NaAlSe₂ (space group I4/mcm) was studied in HSE06, where its calculated E_g equals 3.21 eV. Mg₅Pd₂In₄ (space group Pbam) was studied in r2SCAN, where its formation energy equals -0.38 eV per atom. Within r2SCAN, VNi₂P₃ (space group Pnma) is found to have a D_calc of 5.75 g/cc, an energy above the convex hull of competing phases of 91 meV atom⁻¹, a cohesive energy of 4.56 eV per atom and a N(E_F) of 0.23 per eV per atom. Mg₂GeSiN₄ (space group Pc) (temperature: 600, bands: hse06, carriers: electrons, doping: 19) was studied in AMSET without the carriers' screening of phonons (r2SCAN's bands fitted to HSE06's, with spin-orbit coupling), where its Seebeck coefficient calculated with AMSET at 600 K and an electron concentration of 10¹⁹ cm⁻³ equals -204 uV/K, its peak n-type thermoelectric power factor S²σ at 600 K from AMSET equals 3.0 μW/(cm K²), its AMSET-calculated best-axis power factor (PF) at 600 K, maximized over electron concentration equals 3.1 μW/(cm K²), its AMSET peak σS² along the most favourable axis divided by σS² along the least favourable axis at equal n-type doping and 600 K equals 1.0 and its maximum figure of merit zT under electron doping at 600 K using an assumed lattice thermal conductivity equals 0.16. CuGa₂AsTe₂ (space group I4̄m2) was studied in Boltzmann equation in r2SCAN+rVV10, where its wave-like tunneling fraction of the lattice thermal conductivity at 300 K from the Boltzmann transport equation with r2SCAN equals 0.39 %, its κ_ph anisotropy ratio (max/min, 300 K, r2SCAN-BTE) equals 1.63, its minimum principal component of κ_ph(300 K) from the BTE at the r²SCAN level equals 9.78 W/mK, its mean ratio of phonon line width to phonon frequency at 300 K (DFT-BTE, r2SCAN) equals 0.77 % and its directionally averaged lattice thermal conductivity κ_L at 300 K from the r2SCAN phonon BTE equals 13.88 W/mK. BaPd₄Ga₆ (space group P6̄m2) was studied in r2SCAN, where its shear modulus G equals 36 GPa and its modulus of elasticity equals 97 GPa. Within HSE06, Cs₃Bi₇Se₁₂ (space group Cm) is found to have a calculated E_g^dir of 1.16 eV. CaAu₂O₄ (space group I4₁/a) was studied in HSE06, where its hole Fermi surface complexity factor (HSE06) equals 2.2, its HSE06 hole effective mass along the lightest direction equals 1.53 m_e, its HSE06 hole effective mass along the heaviest direction equals 3.61 m_e, its smallest HSE06 direct gap between the top two valence bands near the band edge equals 0.00 eV, its assured valence-band Fermi surface complexity factor N_v*K* from HSE06 equals 2.2 and its assured valence-band density of states effective mass at the HSE06 level equals 3.15 m_e. Y₃ThP₄ (space group Cmmm) was studied in r2SCAN, where its shear modulus G equals 64 GPa and its modulus of elasticity equals 158 GPa. Within the bands' velocities (r2SCAN, with PBEsol's spin-orbit correction), Sc₃TlO (space group Pm3̄m) is found to have a r2SCAN plasma energy including any spin-orbit correction of 3.43 eV. Y₄CBi₂ (001) (space group I4/mmm) was studied in r2SCAN+rVV10, where its surface formation energy equals 0.61 J/m2. LaMg₂ZnP₃ (space group P6₃/mmc) was studied in HSE06, where its calculated E_g equals 1.09 eV. Within r2SCAN with independent particles and G0W0's gap, beta-MgMoO4 (space group C2/m) (gap: G0W0, wavelength: 589, thickness: 500) is found to have a spread in the absorption edge across light polarizations of 0.21 eV, an α(589 nm) of 0.00 per μm, a theoretical maximum solar cell efficiency for a film 500 nm thick of 0.0 %, a high-frequency dielectric constant ε_∞ in the independent-particle approximation of 3.34 and an Abbe number of 47.5. Ta₅Al₃B (space group P6₃/mcm) was studied in r2SCAN, where its V/N equals 15.6 Å³ per atom. chalcopyrite BeGeAs₂ was studied in HSE06, where its minimum direct CB1–CB2 splitting near the CBM (HSE06, up to 5 eV) equals 0.00 eV. Mg₂Ni₃O₈ (space group C2/m) was studied in AMSET without the carriers' screening of phonons (r2SCAN's bands fitted to HSE06's, with spin-orbit coupling), where its μ_e (AMSET, 600 K) equals 5 cm²/(V s), its Seebeck coefficient calculated with AMSET at 600 K and an electron concentration of 10¹⁹ cm⁻³ equals -546 uV/K, its AMSET electron mobility along the second-best axis at 600 K equals 5 cm²/(V s), its inverse electron lifetime due to polar phonons in the impurity-free crystal at 600 K equals 153.7 per ps, its Fröhlich scattering fraction for electrons in the impurity-free crystal at 600 K equals 91 % and its n-type electrical conductivity from AMSET at a carrier density of 10¹⁹ cm⁻³ and T = 600 K equals 6 S/cm.